When Cd₂GaAl₂ in P2/m, monoclinic is calculated with hybrid DFT (HSE06) (remark: doubtful: it includes the strain energy of another functional's geometry), the energy of formation is 0.17 eV per atom.